DFT results

Crystal  System  Method  Remark  Result
N-decorated O vacancy near the interface of amorphous Al₂O₃ on amorphous InGaZnO₄  at a depth of 6.4 Å in amorphous InGaZnO₄ from interface 1  HISS  one site in one model; the glass itself may hold the carrier; includes a wider rearrangement of the stack; the same calculation in HSE06 missed its lab check  transition level above valence band of amorphous InGaZnO4 (+2/-1) 2.94 eV
vacant O site near the boundary between non-crystalline SiO₂ and non-crystalline InGaZnO₄  at a depth of 2.2 Å in amorphous InGaZnO₄ from interface 1  TASK  one site in one model; the glass itself may hold the carrier; a lower structure may be missing; the same calculation in HSE06 missed its lab check  transition level above valence band of amorphous InGaZnO4 (+2/0) 1.69 eV